{"formula": "MoFe2Co2", "sg": "P-1", "xc": "EAM (force field)", "remark": "doubtful: the cell and its end members may not have kept one structure", "MoFe4–MoCo4 mixing energy (I4/m endmembers as reference) [meV atom⁻¹]": -32.32}
{"formula": "zinc-blende lithium chloride", "case": "(1 1 0) slab, 11.5 Å thick", "xc": "DFT-LDA", "electron affinity (EA) [eV]": 1.94}
{"formula": "La3SnSb2", "sg": "Immm", "case": "neutral Va(Sn) center, 30-atom supercell, referenced to the pure elements", "xc": "r²SCAN", "defect formation enthalpy ΔHf [eV]": 1.00}
{"formula": "MgHf2Ir3", "sg": "P4/mmm", "case": "(1 1 0) slab, 4.4 Å thick", "xc": "GGA-PBEsol", "surface energy per unit area [J m-2]": 1.89}
{"formula": "RbMgMnCl6", "sg": "C2", "case": "(1 0 0) slab, 9.8 Å thick", "xc": "HSE", "electron affinity (EA) [eV]": 6.13}
{"formula": "ordered Hf0.5Ti0.5Ni", "sg": "P2_1/m", "case": "(1 0 0) slab, 4.7 Å thick", "xc": "r²SCAN+rVV10", "surface energy per unit area [J m-2]": 2.06}
{"formula": "Y4Ga3Al", "sg": "Pmm2", "xc": "HSE", "density of states N(E) averaged over approximately EF ± 0.4 eV [states/eV per atom]": 0.576}
{"formula": "Sc3VRu4", "sg": "P4/mmm", "case": "Zr(Sc) center (14-fold site), 1 out of 12", "xc": "mBEEF", "remark": "doubtful", "density of states N(E) averaged over approximately EF ± 0.4 eV [states/eV per atom]": 0.478}